LuFe4B in P6/mmm was studied in r2SCAN, where its average volume per atom equals 13 Å³ per atom.
Within r2SCAN, hexagonal CaBi4Si3O13 in P6_3, No. 173 is found to have a band gap pressure coefficient of -0.8 meV/GPa, a calculated change in band gap per unit volumetric strain of 0.07 eV, a calculated rate of change of the minimum vertical gap with the natural logarithm of volume of -1.14 eV and a hydrostatic bulk modulus of 82.9 GPa.
RbMgCdF6 in C2/m was studied in r2SCAN, where its EFG V_zz (Rb) equals -1.71 ×10²¹ V/m², its η_Q(Rb) equals 0.31, its magnitude of the Rb quadrupole coupling constant equals 5.52 MHz, its highest zero-field quadrupole resonance frequency of the Rb nuclei equals 2.80 MHz, its EFG V_zz (Mg) equals 2.59 ×10²¹ V/m² and its η_Q(Mg) equals 0.47.
SmCuIn in P-62m was studied in r2SCAN, where its perceptual lightness L* equals 78, its CIELAB a* (+ red, − green) equals -5, its b* equals 5 and its metric chroma C*_ab equals 7.